Calculated properties

crystal	space group	system	functional	result
olivine-type Al2MgS4	-	for T = 300 K	r²SCAN	cutoff frequency for 50% of the phonon heat transport 73 cm^-1; cutoff frequency for 90% of the phonon heat transport 197 cm^-1
VTaO4	No. 13	-	r²SCAN+U	rms atomic displacement of tantalum per Cartesian direction at 0 K 0.027 Å; rms atomic displacement of vanadium per Cartesian direction at 0 K 0.037 Å; rms atomic displacement of oxygen per Cartesian direction at 0 K 0.052 Å